Simulation summary

LAK on r2SCAN geometries run on β-Ga2O3 (C2/m) with Ti on 4.17% of the Ga sites (1.6×10²¹ cm⁻³), periodic array of neutral dopants, site beside 6 O, at the undoped r2SCAN lattice, site symmetry m, no spin-orbit coupling (remark: not checked against measurements; dopant states pin the Fermi level, so the carrier count is an estimate) finished: shift of the lowest majority-spin component of the split CBM relative to the undoped CBM = 0.103 eV, percentage spectral weight in the lowest-lying majority-spin level of the split conduction band bottom = 81 %, doping-induced shift of the second-lowest majority-spin CBM sublevel = 0.224 eV, spectral weight of the second-lowest level into which the conduction band edge splits (majority spin) = 16 %
r2SCAN+rVV10//rev-vdW-DF2 run on the reaction N2H4* → NH2NH* + H* on Ru(0001) precovered with 11.8 O per nm², 1.02 nm² cell (remark: the same calculation in rev-vdW-DF2 missed its lab check on clean surfaces' barriers) finished: forward activation barrier from the adsorbed reactant = 1.62 eV, reverse reaction barrier with respect to separately adsorbed products = 1.68 eV, change in transition-state energy from the clean surface, with both energies relative to the gas = 0.94 eV
a collision-limit estimate on ωB97M(2)//PBE0-D3(BJ) run on gas-phase reaction Ru(EtCp)Et(CO)2 → RuEt(CO)2 + EtCp (remark: not checked against measurements; far from the other functionals) finished: common logarithm of an upper bound on the high-pressure-limit rate constant in s⁻¹ at 200 °C = -24.5, common logarithm of an upper bound on the high-pressure-limit rate constant in s⁻¹ at 300 °C = -16.5, common logarithm of an upper bound on the high-pressure-limit rate constant in s⁻¹ at 400 °C = -10.9
G0W0@r2SCAN + r2SCAN relaxation energies run on HfZrO4 (space group P21), Cu on Hf's site, an ordered alloy (remark: less sure for a partly filled d or f shell; the host's gap may be too narrow; not converged with the cell's size; not checked against measurements) finished: E(−2/−3) - E_VBM = 4.33 eV
PBE0-D3(BJ)/SMD//B3LYP-D4 run on HF + Si(GeH₃)₄ reaction yielding SiF(GeH₃)₃ + GeH₄ in water, undissociated species, c = 1 mol/L, pure H2O as implicit solvent only (remark: checked against only a few measurements; the continuum hydrates HF too weakly) finished: ΔG at 25 °C = -52.2 kJ/mol
RPBE on rescaled r2SCAN geometries run on Al₂Cu (space group I4/mcm, no. 140), C bound to the Al vacancy, C coordination: 4 Al, vacancy E_f included, C ref.: CH₄ with H₂ evolved, Al ref.: pure element (remark: not checked against measurements) finished: dissolution energy neglecting zero-point vibrations = 3.63 eV, zero-point-corrected dissolution energy (zero-point term from r²SCAN) = 3.09 eV
HSE06 on r2SCAN geometries run on amorphous multicomponent oxide with In, Ga and Zn cations in a mole ratio of 5:1:6, O atom (bonded to 3 Zn; 3.35 Å from the defect) at interstitial H (charge -1; as a hydroxyl; nearest metals Zn at 2.3 Å, Zn at 2.4 Å, Zn at 2.8 Å, Zn at 2.8 Å and In at 2.8 Å) (remark: such values missed their lab check; a learned potential made the glass; it may ionize in a larger cell; metals trap two of the electrons, and in HSE06 such forms are almost never as stable as charge +1; includes a lasting rearrangement of the glass) finished: ¹⁷O quadrupolar coupling constant C_Q = 4.21 MHz
r2SCAN+rVV10 run on (Ca, Nb)-codoped w-GaN with Ca on 4.17% and Nb on 2.08% of cation sites, fully relaxed Ga₄₅Ca₂NbN₄₈ supercell, one special quasi-random structure (remark: not checked against measurements) finished: lattice parameter a = 3.208 Å, c = 5.202 Å
r2SCAN run on AlIr (space group Pm3̄m, no. 221), shear displacement by [001] across the (110) plane (remark: not checked against measurements) finished: unstable stacking fault energy γ_usf with relaxation only normal to the slip plane = 1998 mJ/m², fraction of the full slip at which the generalized stacking fault energy peaks, relaxed only along the normal = 0.5, ideal shear strength (atoms relaxed only normal to the slip plane) = 21.38 GPa
PBEsol run on a single Sn adatom on bare TiN(100), unreacted with the surface (remark: the same calculation in r2SCAN+rVV10 missed its lab check; the program warned about an electronic state) finished: single-atom adsorption strength relative to the gas-phase atom (higher = more strongly bound) = 3.00 eV
HSE06 run on diffusion of the Al interstitial or interstitialcy along the Σ5 (210)[001] symmetric tilt grain boundary in diamond-cubic Si, charge state +1 (remark: not checked against measurements; no finite-size charge correction) finished: activation energy for migration along [001] = 0.61 eV, activation energy for migration along [12̄0] = 1.55 eV
LAK on r2SCAN geometries run on reduced-density amorphous InGaZnO₄ (ρ = 5.53 g cm⁻³), H atom (of a hydroxyl; nearest O at 0.970 and 2.24 Å; its O has In at 2.19 Å (which has 5 O), In at 2.30 Å (6 O)) at interstitial H (charge -1; as a hydroxyl; nearest metals In at 2.5 Å, In at 2.7 Å, Ga at 2.9 Å, In at 3.0 Å and Ga at 3.0 Å) (remark: such values missed their lab check, which had only other elements; a learned potential made the glass; it may ionize in a larger cell; metals trap two of the electrons, and in HSE06 such forms are almost never as stable as charge +1) finished: nuclear quadrupole coupling constant C_Q of ²H = 0.291 MHz, asymmetry parameter of the nuclear quadrupole interaction = 0.07
rev-vdW-DF2 run on Hf(NEtMe)4 adsorbed on bare Mo(110), molecular adsorbate, areal density 0.65 nm⁻² (remark: the same calculation in r2SCAN+rVV10 missed its lab check) finished: adsorbate binding energy Eb (more negative = stronger binding) = -3.26 eV
r2SCAN-D4/SMD//B3LYP-D4 run on Si-N cleavage reaction in the SiN_x wet etch by aqueous H₃PO₄ (model cluster Si(NH₂)₂(OH)-NHSiH₃), microsolvated by 3 extra waters, 1 mol/L etchant, associative route (remark: this method missed its lab check) finished: G(product complex) − G(separated reactants) at 25 °C = -102.7 kJ/mol
LAK on r2SCAN geometries run on amorphous multicomponent oxide with In, Ga and Zn cations in a mole ratio of 3:1:2, O atom (bonded to 2 In, 1 Ga and 1 Zn at 2.05 to 2.17 Å), defect-free, melt-quenched sample 5 (remark: such values missed their lab check; a learned potential made the glass) finished: ¹⁷O quadrupolar coupling constant C_Q = 2.47 MHz
r2SCAN run on gadolinium-doped Hf₀.₂₅Zr₀.₇₅O₂ in the polar Pca2_1 phase, Gd on 12.5% of cation sites with compensating V_O on 3.12% of O sites, fully relaxed Zr₂₁Hf₇Gd₄O₆₂ supercell, one special quasi-random structure (remark: not checked against measurements; the polar phase is strongly distorted; a more distorted form of the stress-free polar phase is lower; uncertain, as one strain is very soft) finished: VRH bulk modulus = 181 GPa, modulus of rigidity (Hill average) = 69 GPa
a collision-limit estimate on ωB97M-V//PBE0-D3(BJ) run on gas-phase reaction PH2Et → PH2 + Et (remark: not checked against measurements) finished: common logarithm of an upper bound on the high-pressure-limit rate constant in s⁻¹ at 200 °C = -13.2, common logarithm of an upper bound on the high-pressure-limit rate constant in s⁻¹ at 300 °C = -7.6, common logarithm of an upper bound on the high-pressure-limit rate constant in s⁻¹ at 400 °C = -3.6
rev-vdW-DF2 run on I substituting for one Si atom at a depth of 1.5 Å in Si-terminated IrSi(011), b < a < c setting (remark: this method missed its lab check on pure metals; a whole plane shifted sideways, so it may depend on the slab's size; metastable, as the impurity lies over 1 eV lower away from the site) finished: substitutional formation energy E_f (μ_I from gaseous HI minus 1/2 H₂, μ_Si from bulk solid Si) = 3.34 eV
RPBE+D4 run on diffusion of the Sc vacancy along the coincidence interface of Al3Sc(111) with two sheets of graphene, cell matching 3:16, misorientation 30°, strain on graphene 1.8%/1.8% (remark: the same calculation in r2SCAN missed its lab check; an idealized interface) finished: defect segregation energy, E_seg, from the Al₃Sc bulk to the boundary (negative for attraction) = 0.00 eV
harmonic transition-state theory on r2SCAN+rVV10//rev-vdW-DF2 run on the reaction COH* → OH* + C* on Si-terminated PtSi(011) (axes b < a < c) (remark: the same calculation in rev-vdW-DF2 missed its lab check on barriers; the surface itself rearranges) finished: base-10 logarithm of the forward reaction rate constant in s⁻¹ at 200 °C = -2.9, base-10 logarithm of the forward reaction rate constant in s⁻¹ at 300 °C = -0.2, base-10 logarithm of the forward reaction rate constant in s⁻¹ at 400 °C = 1.8
LAK on r2SCAN geometries run on amorphous multicomponent oxide with In, Ga and Zn cations in a mole ratio of 4:2:3, O atom (bonded to 2 In, 1 Ga and 1 Zn; 3.70 Å from the defect) at interstitial H (charge -1; as a hydroxyl; nearest metals Zn at 2.5 Å, In at 2.5 Å, In at 2.5 Å, In at 2.7 Å and Zn at 2.9 Å) (remark: such values missed their lab check; a learned potential made the glass; it may ionize in a larger cell; metals trap two of the electrons, and in HSE06 such forms are almost never as stable as charge +1) finished: ¹⁷O quadrupolar coupling constant C_Q = 1.59 MHz
HSE06 (partly with r2SCAN force constants) + T-matrix and Boltzmann transport run on rocksalt MgO, chlorine replacing oxygen (ClO), 1×10²⁰ cm⁻³ of defects in the +1 charge state, neglecting phonon-carrier scattering (remark: the same calculation in r2SCAN missed its lab check on dopants that give free carriers; the defect's scattering is probably a little low) finished: lattice thermal conductivity (T = 300 K, boundary mean free path Λb = 20 nm) = 16.4 W m⁻¹ K⁻¹, lattice thermal conductivity (T = 300 K, boundary mean free path Λb = 100 nm) = 26.0 W m⁻¹ K⁻¹, lattice thermal conductivity (T = 300 K, boundary mean free path Λb = 1000 nm) = 35.6 W m⁻¹ K⁻¹
RPBE on r2SCAN+rVV10 geometries run on single Cr atom on S-deficient freestanding monolayer 1T-HfS₂, one S atom removed from the top surface (remark: the same calculation in r2SCAN+rVV10 missed its lab check) finished: binding energy at the most stable site, relative to the free atom (positive = bound) = 1.98 eV, ETS (through-sheet penetration, free atom = 0) = 0.21 eV, energy at the most stable site relative to an adatom on the pristine sheet = 0.10 eV, saddle-point energy for permeation through the sheet, relative to an adatom on the pristine sheet = 2.28 eV
r2SCAN on r2SCAN+rVV10 geometries run on bare monoclinic ZrO2(-111), reacted Cl2 (split into Cl (on O) and Cl (on Zr)), coverage 0.75 per nm² (remark: other products may be lower) finished: adsorption-induced vacuum level shift ΔE_vac (relative to the surface without adsorbate) = 0.26 eV